Formula; Space group; System; Theory; Remark; Result
a shorted capacitor of wurtzite Al0.75Y0.25N (0001) between N-ended HfN(111) electrodes; -; 8 cation planes thick, ordered alloy with zigzag chains of the rarer cation, rock-salt HfN strained to fit the film, abrupt single-domain model, planes counted from the interface that the polarization points away from; r2SCAN+rVV10; "not checked against measurements; an electrode reconstructed"; "out-of-plane polar cation-anion offset in cation plane 7 0.54 Å; out-of-plane polar cation-anion offset in cation plane 8 0.56 Å"
CH3F adsorbate on Mo5Si3(110), Si-terminated; -; -; rev-vdW-DF2; -; "zero-point energy change on adsorption 0.02 eV; net Bader charge on the adsorbate -0.05 e; work function change on adsorption (one adsorbate per 1.01 nm²) -0.44 eV; highest harmonic wavenumber of the adsorbate 3042 cm-1"
monoclinic zirconium oxide; P2_1/c; complex of substitutional yttrium on the zirconium site and the hydrogen interstitial, charge +1, spin 1/2, about C1 symmetry, nucleus: H with 1 O at 0.98 Å and 1 Zr at 2.35 Å, part of the defect, 2.93 Å from the atom with the most spin; PBEsol on HSE06 geometries; a lower, rearranged state exists; "isotropic ¹H hyperfine coupling a -0.46 MHz; axial ¹H hyperfine coupling b (A∥ = a + 2b) 1.55 MHz; net spin on the atom (in its Voronoi cell) 0.000 electrons"
the reactant complex of the gas-phase protolysis PtF6 + H2O2 → Pt(OOH)F5 + HF; -; triplet; ωB97X-D3(BJ); -; "H-F distance (bond that the reaction forms) 1.20 Å; H-F Mayer bond order (bond that the reaction forms) 0.41"
beryllium-doped InAlP2 (P-4m2) with [Be_Al] = 1.4×10²¹ cm⁻³ (12.5% of that sublattice); -; ordered alloy, periodic dopants in charge state q = 0, undoped lattice parameters from r2SCAN, w/o SOC; LAK on r2SCAN geometries; not checked against measurements; "band velocity relative to the undoped band's (corrected for the array's band folding, at the Fermi surface) 1.01; spectral weight kept by the unfolded band (at the Fermi surface) 93 %; share of the band on Be (at the Fermi surface) 1.3 %; share of the band on the replaced atom before doping (at the Fermi surface) 0.7 %"
rutile TiO2; P42/mnm; Mn on Ti's site, net spin 3 μB at charge 0 and 4 μB at charge -1; r2SCAN meta-GGA; "depends on the cell's size; from an extrapolated curve; such barriers missed their lab check, and real ones can be far lower"; classical capture barrier from the configuration-coordinate curves (electron capture at charge 0) 0.01 eV
W_Mo substitutional defect at the coincidence-site interface of tetragonal-phase MoSi2(110) and Ti-terminated TiN(111); -; 1 solute per 0.71 nm², 4:9 surface unit cell match, twist angle 0.1°, TiN strain 0.9% and 0.6%; r2SCAN meta-GGA; "not checked against measurements; an idealized interface, with no sites tried inside the TiN; the conductor would break within itself first"; free-surface segregation energy from a substitutional site in bulk MoSi2 (negative if bound) (solute on the MoSi2 fracture surface) 0.00 eV
amorphous In-Ga-Zn oxide (In:Ga:Zn = 3:2:1); -; "O atom (bonded to 2 In and 1 Ga; 3.28 Å from the defect) at interstitial H (charge -1; as a hydroxyl; nearest metals Ga at 2.5 Å, In at 2.7 Å, In at 2.9 Å, In at 2.9 Å and In at 3.0 Å)"; LAK on r2SCAN geometries; "such values missed their lab check; a learned potential made the glass; it may ionize in a larger cell; metals trap two of the electrons, and in HSE06 such forms are almost never as stable as charge +1; includes a lasting rearrangement of the glass"; quadrupole coupling C_Q of ¹⁷O 4.18 MHz
polar o-Hf0.5Zr0.5O2 with 3.12% of the cations replaced by Ba and 1.56% of the O sites left vacant as compensation; -; (001)-oriented film at +2% biaxial strain, single Zr16Hf15BaO63 special quasirandom structure, lowest unconstrained polarization-switching path found for 32 formula units; HSE06 on r2SCAN+rVV10 geometries; -; calculated band gap (at the transition state) 5.2 eV
1T-hafnium disulphide; P-3m1; substitutional vanadium on the hafnium site, atoms exchanged with reservoirs of the pure elements; rev-vdW-DF2 with HSE06 band edges; not checked against measurements; "formation energy with Fermi level in mid gap 2.78 eV; most stable charge with Fermi level in mid gap -1 e"
gas-phase abstraction Rh(cod)Cp + Br → Rh(cyclo[CH2CH2CHCHCH2CHCHCH])Cp + HBr; -; cod: 1,5-cyclooctadiene; ωB97M-V//ωB97X-D3(BJ); this method missed its lab check on transition metals' reaction enthalpies; "reaction enthalpy at 298 K 12.9 kJ/mol; Gibbs energy of reaction at 100 °C and 1 bar 0.0 kJ/mol; Gibbs energy of reaction at 200 °C and 1 bar -3.8 kJ/mol; Gibbs energy of reaction at 300 °C and 1 bar -7.7 kJ/mol; Gibbs energy of reaction at 400 °C and 1 bar -11.7 kJ/mol"
W/o-ZrO2/W stack in short circuit ((001)-oriented Pca2_1 film, (110)-oriented metal); -; 8 cation planes thick, bcc W strained to fit the film, abrupt single-domain model, polarization counted from cubic fluorite, with 1 O added for each outermost cation at its top interface, polarized toward the top interface, planes counted from the interface that the polarization points away from; r2SCAN+rVV10; not checked against measurements; "mean cation Bader charge in cation plane 7 2.68 e; mean cation Bader charge in cation plane 8 2.58 e"
the reaction SiH2I2* → SiH2I* + I* on Si-terminated tetragonal MoSi2(112) precovered with 9.7 CO per nm²; -; 1.24 nm² cell; optB88-vdW//rev-vdW-DF2; "the same calculation in rev-vdW-DF2 missed its lab check on clean surfaces' barriers; the layer has a lower arrangement that the search missed; the barrier may be too high, as the path starts above the reactants' lowest state; the surface itself rearranges; counts from the reactant's rearranged layer; the top may be too high, as its layer is in a higher form than the reactant's; may include a further rebuilding of the surface; it binds differently on the clean surface"; energy of the transition state less that on the clean surface, both relative to the gas 1.70 eV
unmodified α-Al2O3(0001) surface; -; reaction AlCl3(DME)* + 3 H* (on O) → Al vacancy holding 3 H + AlCl3(DME)(g) (DME = 1,2-dimethoxyethane) at a top Al atom (originally bonded to 3 O), simulation cell with a 1.37 nm² cross-section parallel to the surface; RPBE//r2SCAN+rVV10; "not checked against measurements; a state may be metastable"; desorption energy of the etch product 1.40 eV
gaseous GaH2Ph; -; name: dihydrido(phenyl)gallium; binary-encounter-Bethe (BEB) theory on G0W0 levels//ωB97X-D3(BJ); this method missed its lab check; peak total electron-impact ionization cross section 18.1 Å²
unsaturated Ga bond with As_2O back-bonds near the interface of Al2O3 on cation-terminated In0.5Ga0.5As(001); -; 0.5 Å into the In0.5Ga0.5As from interface 1, the upper cation-terminated (001) face of In0.5Ga0.5As against Al2O3, total charge 0, reaction: Ga-H + H2O → Ga-OH + H2; RPBE + transition-state theory with a kT/h prefactor; "one path at one site in one model; not checked against measurements"; "log10 of the zero-point-corrected forward rate per second (at 125 °C) 0.5; log10 of the zero-point-corrected forward rate per second (at 400 °C) 5.8"
monoclinic hafnium dioxide; P2_1/c; complex of substitutional aluminum on the hafnium site and the lithium interstitial, charge state 0; r2SCAN meta-GGA; such values missed their lab check, which had only other elements; "initial-state Hf 4f binding-energy shift from the perfect crystal (one atom 3.1 Å from the defect's centre) -0.12 eV; initial-state Hf 4f binding-energy shift from the perfect crystal (one atom 3.3 Å from the defect's centre) 0.11 eV; initial-state Hf 4f binding-energy shift from the perfect crystal (one atom 3.4 Å from the defect's centre) -0.24 eV; initial-state Hf 4f binding-energy shift from the perfect crystal (one atom 3.5 Å from the defect's centre, the lower in value of 2 sorts there) 0.06 eV; initial-state Hf 4f binding-energy shift from the perfect crystal (one atom 3.5 Å from the defect's centre, the higher in value of 2 sorts there) 0.20 eV; initial-state Hf 4f binding-energy shift from the perfect crystal (one atom 3.8 Å from the defect's centre) 0.09 eV"
bare Ir(111); -; loss peak (mostly the symmetric C-H stretch of CH3 bonded to Al and Ir) in the infrared difference spectrum (after less before, reacting groups only, field normal to the surface, 20 cm-1 line width) of the step Cl* + AlMe2* → AlMe2Cl (earlier: AlMe2Cl monomer dissociates at its bond to Cl), 1.0 nm² cell; r2SCAN+rVV10; "not checked against measurements; the product may have lower forms"; infrared intensity lost (per cell, as that of one line of the same height) 5.1 km/mol
the reaction MoO2Cl2* → MoO2Cl* + Cl* on Mo(321) precovered with 5.4 Al per nm²; -; 1.11 nm² cell; rev-vdW-DF2; this method missed its lab check on clean surfaces' barriers; energy of the transition state relative to the gas-phase reactant -4.73 eV
NO adsorbed on silicon (100)-(2×1) with one NH2 and one H on every dimer, the NH2 groups lined up on the same side of the row; -; coverage 0.85 per nm², reacted: its N on 2 Si, inserted into a surface bond, and in the surface 1 Si-Si bond opened; ωB97M-V//r2SCAN+rVV10; "not checked against measurements; other products may be lower"; reactive adsorption energy from the gas (negative if exothermic) -1.68 eV
atomic H adsorbed on amorphous Si3N4 with 4.3 NH2 and 4.3 NH per nm²; -; 0.86 adsorbates per nm²; rev-vdW-DF2//r2SCAN+rVV10; "not checked against measurements; a self-trapped state could be lower; one small patch, and a learned potential made the glass; the surface is metastable, as it has a lower form"; "adsorption energy (negative if bound) -0.67 eV; adsorption energy (against half a free H2 molecule) 1.76 eV"
gas-phase reaction RuI3 + NH3 → RuI2(NH2) + HI; -; -; CCSD(T)//PBE0-D3(BJ); "not checked against measurements; the saddle lies below the separated products; the program warned about an electronic state; the products need a change of spin; the barrier from the reactants' complex may be much higher"; activation enthalpy at 298 K (one step, from separated reactants) 79.9 kJ/mol
gas-phase dissociation PdF(acac) → Pd(acac) + F; -; acac: acetylacetonato; r2SCAN-D4//ωB97X-D3(BJ); not checked against measurements; bond dissociation energy at 0 K 3.83 eV
clean Ta(110); -; "surface Ta atom (bonded to 10 Ta, and to 2 F of the adsorbate; 0.3 Å above the adsorbate-free surface's top heavy atom; one of 2 alike) beside reacted MoF6 (split into F4Mo (on Ta) and 2 × F (on Ta)), adsorbate coverage of 0.81 per nm²"; r2SCAN+rVV10; other products may be lower; "shortest bond length Ta-Ta 2.86 Å; longest bond length Ta-Ta 3.44 Å; shortest bond length Ta-F (to the adsorbate) 2.10 Å; longest bond length Ta-F (to the adsorbate) 2.36 Å"
reaction cyclo[C(CH3)CH2CH2CH2CH2]* → cyclo[C(CH3)CH2CH2CH2CH]* + H* on Si-terminated HfSi(210) (axes b < c < a); -; -; RPBE//rev-vdW-DF2; -; activation barrier from the adsorbed reactant 0.48 eV
splitting of the silicon model compound Si(SiH3)F2-SiH3 at the Si-Si bond by the OH⁻ anion in water; -; +1 explicit H₂O, etchant 1 mol/L, alternative associative pathway (not the lowest-barrier one found); PBE0-D3(BJ)/SMD//B3LYP-D4; "this method missed its lab check; rough, as a constrained structure stands in for a saddle; with so few waters the barrier may be far off"; Gibbs energy barrier at 25 °C (largest rise from the reactants or any minimum reached first) 40.6 kJ/mol
zinc-blende gallium(III) arsenide; -; complex of antisite gallium on the arsenic sublattice and a vacancy on the arsenic sublattice, global-minimum configuration found for each charge state; HSE06 hybrid DFT; -; "change in formation energy at a hydrostatic volume change of -1.5% (charge 0) -54 meV; change in formation energy at -2% biaxial strain in the (001) plane in the most favourable orientation (charge 0) -160 meV; change in formation energy at -1% strain under uniaxial stress along [110] in the most favourable orientation (charge 0) -106 meV; change in formation energy at +1% strain under uniaxial stress along [110] in the most favourable orientation (charge 0) -56 meV"
amorphous In-Ga-Zn oxide (In:Ga:Zn = 2:3:1); -; O atom (bonded to 2 In and 2 Ga at 1.89 to 2.42 Å), defect-free, quenched sample 5; r2SCAN with semicore states; "such values missed their lab check; a learned potential made the glass"; quadrupole coupling C_Q of ¹⁷O -3.66 MHz
4H-silicon carbide; P6_3mc; complex of a vacancy on the silicon sublattice and the fluorine interstitial, hexagonal Si site, spin moment 1 μB in charge state 0 and 2 μB in charge state -1; HISS; "the spin is unsure; may be a broken-symmetry spin state; such values missed their lab check"; "emission width at 0 K (electron capture at charge 0) 0.28 eV; emission width at 0 K (hole capture at charge -1) 0.41 eV"
reaction Hf(NH3)Cp2* → Hf(NH2)Cp2* + H* on Hf/N-terminated HfN(100); -; -; harmonic transition-state theory on rev-vdW-DF2; "this method missed its lab check on barriers; the barrier may be far too high, as the path may not begin at the reactant's lowest pose; DFT didn't follow the whole path"; "log10 of the forward rate constant in s⁻¹ (200 °C) 1.7; log10 of the forward rate constant in s⁻¹ (300 °C) 3.8; log10 of the forward rate constant in s⁻¹ (400 °C) 5.2; log10 of the backward rate constant in s⁻¹ (300 °C, per site at unit coverages) -10.2"
freestanding (101)-oriented Hf0.5Zr0.5O2 thin film 8 cation layers thick, cut from the ferroelectric orthorhombic Pca2_1 phase; -; P ∥ c, alt. Hf/Zr planes, 1×2 cell, 1 O²⁻ per 74 Å² relocated from (−) face to (+) face; r2SCAN+rVV10; not checked against measurements; "mean bond length of O bound to 2 cations (at the polarization's positive face) 2.00 Å; mean Bader charge of O bound to 2 cations (at the polarization's positive face) -1.26 e; mean bond length of O bound to 3 cations (at the polarization's positive face) 2.13 Å; mean Bader charge of O bound to 3 cations (at the polarization's positive face) -1.32 e"
CH2C(N)NC* → CH2CN* + CN* on Al/Ru-terminated RuAl(110); -; -; optB88-vdW//rev-vdW-DF2; the same calculation in rev-vdW-DF2 missed its lab check; activation barrier from the adsorbed reactant 0.88 eV